Calculated properties

r2SCAN meta-GGA run on CdTc2O6S2 (No. 164) finished: crystal density = 3.44 g/cm^3, formation energy ΔEcp relative to the most competing phases = 311 meV atom⁻¹, cohesive energy = 4.46 eV/atom
r2SCAN meta-GGA run on magnesium silicide (Mg2Si) (No. 189) finished: crystal density = 2.18 g/cm^3, formation energy ΔEcp relative to the most competing phases = 96 meV atom⁻¹, cohesive energy = 2.80 eV/atom, density of states at the Fermi level = 0.16 per eV per atom [lab value: Mg2Si (cubic, Fm-3m): density 1.94 g/cm³ (298 K)]
r2SCAN+rVV10 run on TiNb4Sb2Te2 (No. 12) finished: crystal density = 7.93 g/cm^3, cohesive energy = 5.15 eV/atom, density of states at the Fermi level = 0.313 per eV per atom
r2SCAN+rVV10 run on antiperovskite Ca3SnO (Pm-3m) finished: crystal density = 3.83 g/cm^3, formation energy ΔEcp relative to the most competing phases = -67 meV atom⁻¹, cohesive energy = 4.44 eV/atom
r2SCAN meta-GGA run on Tc5ZnGa3Si6 (No. 8) finished: crystal density = 7.78 g/cm^3, formation energy ΔEcp relative to the most competing phases = 14 meV atom⁻¹, cohesive energy = 5.10 eV/atom
r2SCAN+D4 run on CuScCl4 (No. 63) finished: crystal density = 3.11 g/cm^3, formation energy ΔEcp relative to the most competing phases = 56 meV atom⁻¹
r2SCAN meta-GGA run on Na2GeWN4 (Pc) finished: crystal density = 5.21 g/cm^3, cohesive energy = 4.69 eV/atom
r2SCAN meta-GGA run on LiBaYTe3 (Cmcm) finished: crystal density = 5.22 g/cm^3, formation energy ΔEcp relative to the most competing phases = -15 meV atom⁻¹, cohesive energy = 4.17 eV/atom
r2SCAN meta-GGA run on LuReOs (No. 74), without spin polarization finished: crystal density = 17.30 g/cm^3, cohesive energy = 7.02 eV/atom, density of states at the Fermi level = 0.729 per eV per atom
r2SCAN meta-GGA run on KZn2ScTe4 (No. 12) finished: crystal density = 4.67 g/cm^3, cohesive energy = 3.09 eV/atom
r2SCAN meta-GGA run on Li6BaPd2 (No. 191) finished: crystal density = 3.65 g/cm^3, formation energy ΔEcp relative to the most competing phases = 80 meV atom⁻¹, cohesive energy = 2.37 eV/atom, density of states at the Fermi level = 0.42 per eV per atom
r2SCAN+rVV10 run on SrSbS2I (No. 19) finished: crystal density = 4.10 g/cm^3, cohesive energy = 3.69 eV/atom